At the DD-r²SCAN level, the selenium–vacancy pair moving on the silicon sublattice in 4H-silicon carbide (path: the lowest for long-range travel within one plane, charge +1) (remark: not checked against measurements) shows a migration barrier of 6.18 eV.
At the r²SCAN on r²SCAN+rVV10 geometries level, the reaction Si-CH3 + HCl → Si-Cl + CH4 of one molecule with one Si-CH3 bond in Si₂₇C₁₈O₄₅H₅₄ model of porous organosilicate glass (SiCOH) with two methyls for every three silicon atoms (at one 1.83 Å bond picked as typical, with the attacked Si bonded to 3 O and 1 C, and the leaving C to 3 H and 1 Si at angles of 110°, 110° and 112° to the bond) (remark: barely checked against measurements; the glass is a bond-switching model; probably about 0.2 eV too low, to judge by coupled cluster on molecules) shows a transition-state energy (relative to the free gas and the empty glass) of 1.83 eV and an activation barrier (from the molecule's lowest state beside the bond) of 2.04 eV.
According to DFT (PBEsol), the band of the Hf-Cl stretch of Cl bonded to Hf (one mode per cell) at the reacting site after the step Hf-O-H* + HfCl4 → Hf-O-HfCl3* + HCl (earlier: HfCl4 binds at O-H and loses Cl as HCl, then H2O replaces the grafted group's Cl with OH, releasing HCl (three times)) on hydroxylated α-cristobalite SiO₂(101) (single silanols, 4.9 OH/nm²) (1.6 nm² cell) (remark: not checked against measurements; the product may have lower forms; less sure, as it couples to atoms that were held; rough, from few k-points) has an infrared intensity (per cell, summed over both in-plane directions) of 72 km/mol.
According to harmonic transition-state theory on r²SCAN+rVV10//rev-vdW-DF2, the elementary step Zn(C₂H₅)* → Zn* + C₂H₅* on the (0001) surface of ruthenium (remark: the same calculation in rev-vdW-DF2 missed its lab check on barriers) has a log10 of the forward rate constant in s⁻¹ (200 °C) of 9.7, a log10 of the forward rate constant in s⁻¹ (300 °C) of 10.1, a log10 of the forward rate constant in s⁻¹ (400 °C) of 10.3 and a log10 of the backward rate constant in s⁻¹ (300 °C, per site at unit coverages) of 6.9.